amorphous In-Ga-Zn oxide (In:Ga:Zn = 2:3:1), Zn atom (neighbours O at 1.96, 1.99, 2.04 and 2.18 Å; nearest metal Ga at 2.85 Å; 5.02 Å from the defect) at an O vacancy (charge +1; the missing O was bonded to 1 In and 2 Ga; nearest metals In at 1.4 Å, Ga at 2.0 Å, Ga at 2.4 Å, In at 3.3 Å and Zn at 3.5 Å)
functional: HSE06 on r2SCAN geometries
remark: not checked against measurements; a learned potential made the glass; the isotropic part lacks core polarization; this form is never the stable one in HSE06
isotropic ⁶⁷Zn hyperfine coupling constant: 6.1 MHz
smallest-magnitude principal value of the ⁶⁷Zn hyperfine tensor: 5.7 MHz
⁶⁷Zn hyperfine principal value (intermediate in magnitude): 5.8 MHz
⁶⁷Zn hyperfine coupling Azz (largest-magnitude principal value): 6.8 MHz

amorphous indium gallium zinc oxide with an atomic ratio of In:Ga:Zn = 1:1:4, Zn atom (neighbours O at 2.05, 2.09, 2.09 and 2.21 Å; H at 1.89 Å; nearest metal Ga at 2.90 Å; 1.7 Å from the defect) at an O vacancy holding one H (charge 0; as H on metal; the missing O was bonded to 1 Ga and 2 Zn; nearest metals Zn at 1.7 Å, Ga at 1.8 Å, Zn at 2.1 Å, Zn at 3.1 Å and Zn at 3.2 Å)
functional: LAK on r2SCAN geometries
remark: not checked against measurements; a learned potential made the glass; it may ionize in a larger cell; the isotropic part lacks core polarization; this form is never the stable one in HSE06
isotropic ⁶⁷Zn hyperfine coupling constant: 15.6 MHz
smallest-magnitude principal value of the ⁶⁷Zn hyperfine tensor: 10.2 MHz
⁶⁷Zn hyperfine principal value (intermediate in magnitude): 11.6 MHz
⁶⁷Zn hyperfine coupling Azz (largest-magnitude principal value): 24.9 MHz

amorphous Ga-Zn-O with Ga:Zn = 2:1, Zn atom (neighbours O at 1.93, 1.96, 2.00 and 2.02 Å; nearest metal Ga at 3.18 Å; 4.7 Å from the defect) at an O vacancy holding one H (charge 0; as H on metal; the missing O was bonded to 2 Ga and 1 Zn; nearest metals Zn at 1.7 Å, Ga at 2.1 Å, Ga at 2.5 Å, Ga at 3.0 Å and Ga at 3.2 Å)
functional: r²SCAN
remark: not checked against measurements; a learned potential made the glass; it may ionize in a larger cell; the isotropic part lacks core polarization; this form is never the stable one in HSE06
isotropic ⁶⁷Zn hyperfine coupling constant: 13.5 MHz
smallest-magnitude principal value of the ⁶⁷Zn hyperfine tensor: 13.1 MHz
⁶⁷Zn hyperfine principal value (intermediate in magnitude): 13.2 MHz
⁶⁷Zn hyperfine coupling Azz (largest-magnitude principal value): 14.3 MHz

amorphous Ga-Zn-O with Ga:Zn = 1:2, Zn atom (neighbours O at 1.94, 1.97, 1.99 and 2.02 Å; nearest metal Zn at 2.72 Å; 4.17 Å from the defect) at an O vacancy with one H 2.1 Å away (charge 0; as H on metal; the missing O was bonded to 1 Ga and 3 Zn; the metals nearest to the vacant site are Ga at 1.7 Å, Zn at 2.1 Å, Zn at 2.4 Å, Zn at 2.4 Å and Zn at 3.3 Å)
functional: HSE06 on r2SCAN geometries
remark: not checked against measurements; a learned potential made the glass; it may ionize in a larger cell; the isotropic part lacks core polarization; this form is never the stable one in HSE06
isotropic ⁶⁷Zn hyperfine coupling constant: 25.9 MHz
smallest-magnitude principal value of the ⁶⁷Zn hyperfine tensor: 24.9 MHz
⁶⁷Zn hyperfine principal value (intermediate in magnitude): 25.2 MHz
⁶⁷Zn hyperfine coupling Azz (largest-magnitude principal value): 27.7 MHz